Calculated properties

According to r²SCAN, Y2IrAl8 in P4/mmm has a wavelength (dip in reflectance) of 570 nm and a reflectance (dip in reflectance) of 54 %.